Q: What does harmonic transition-state theory on r2SCAN+rVV10//rev-vdW-DF2 give for SiH2I2(a) → SiHI2(a) + H(a) on Si-terminated NbSi2(10-12) predosed to a coverage of 5.2 I atoms/nm² (cell cross-section 1.53 nm^2) (remark: the same calculation in rev-vdW-DF2 missed its lab check on clean surfaces' barriers; the surface itself rearranges)?
A: The log10 of the forward rate constant in s⁻¹ (200 °C) is 4.7, the log10 of the forward rate constant in s⁻¹ (300 °C) is 6.0, the log10 of the forward rate constant in s⁻¹ (400 °C) is 6.9 and the log10 of the backward rate constant in s⁻¹ (300 °C, per site at unit coverages) is 4.7.

Q: What does harmonic transition-state theory on RPBE//rev-vdW-DF2 give for *HCHO → *HCO + *H on CO*-precovered Mo(110), 12.5 CO* nm⁻² (cell cross-section 1.12 nm^2) (remark: the barrier may be too high, as the path starts above the reactants' lowest state; the reactant is unbound in this method, so this means little)?
A: The log10 of the forward rate constant in s⁻¹ (200 °C) is 8.7, the log10 of the forward rate constant in s⁻¹ (300 °C) is 9.6 and the log10 of the forward rate constant in s⁻¹ (400 °C) is 10.1.

Q: What does harmonic transition-state theory on RPBE//rev-vdW-DF2 give for the reaction Ru(C2H5)Cp(CO)2* + O* → Ru(cyclo[CCHCHCHCH])(C2H5)(CO)2* + OH* on Ru(0001) precovered with 7.5 O per nm² (cell cross-section 1.59 nm^2) (remark: an adsorbed state may be short-lived; may be too fast, as any rise to the separated fragments isn't counted)?
A: The log10 of the forward rate constant in s⁻¹ (200 °C, per site at unit coverages) is 2.2, the log10 of the forward rate constant in s⁻¹ (300 °C, per site at unit coverages) is 4.0 and the log10 of the forward rate constant in s⁻¹ (400 °C, per site at unit coverages) is 5.3.

Task: estimate the harmonic transition-state theory on rev-vdW-DF2 result for CHCHCHCHCC* dissociation to CCHCHCHCC* + H* at the (100) surface of rhodium (remark: this method missed its lab check on barriers).
Answer: log10 of the forward rate constant in s⁻¹ (200 °C) 8.2, log10 of the forward rate constant in s⁻¹ (300 °C) 9.2, log10 of the forward rate constant in s⁻¹ (400 °C) 9.8 and log10 of the backward rate constant in s⁻¹ (300 °C, per site at unit coverages) 6.1